Calculations on interstitial Fe in zinc-blende SiGe in F-43m (an ordered alloy, charge +1, spin 3/2, about C3v symmetry, nucleus: Ge with 4 Si at 2.38 to 2.40 Å, 4.89 Å from the atom with the most spin) with HSE06 (remark: the isotropic part lacks core polarization) yield a principal ⁷³Ge hyperfine value (smallest in size) of -1.93 MHz, a principal ⁷³Ge hyperfine value (middle in size) of -1.93 MHz and a principal ⁷³Ge hyperfine value (largest in size) of -3.35 MHz.
Calculations on the $\mathrm{Ge_{Si}}$-$\mathrm{H_{i}}$ complex in quartz (silica) in P3$_{2}$21 (charge 0, spin 1/2, about C1 symmetry, nucleus: Si with 4 O at 1.60 to 1.61 Å, 3.21 Å from the atom with the most spin) with HSE06 (remark: this charge is never the stable one) yield a net spin on the atom (in its Voronoi cell) of 0.006 electrons, a net s spin on the atom (in its PAW sphere) of 0.002 electrons, a net p spin on the atom (in its PAW sphere) of 0.003 electrons and a net d spin on the atom (in its PAW sphere) of 0.002 electrons.
With RPBE ΔSCF on r²SCAN+rVV10 geometries, we obtain for a Cl atom (in Cl3W; bonded to W, and to Ru of the surface) of the adsorbed product of the step WCl4* → WCl3* + Cl* (earlier: WCl5 dissociates at its bond to Cl) on bare Ru(0001) (coverage 0.99 per nm²) (remark: not checked against measurements; the product may have lower forms) a core-level Cl 2p3/2 binding-energy shift (relative to Cl bonded to H in gaseous HCl, after adding the adsorbate-free surface's work function) of -3.52 eV.
Calculations on the Cl dopant at the O site of amorphous In-Ga-O with cation ratio In:Ga = 1:1 (at an O site originally bonded to Ga at 1.98 Å, Ga at 2.04 Å, In at 2.16 Å, In at 2.54 Å, Fermi level at the conduction band minimum, against ½Cl2 and ½O2) with r²SCAN (remark: a learned potential made the glass; not checked against measurements; one site in one model; in a larger cell the conduction band may take its electrons) yield a formation energy (charge -1) of 4.14 eV.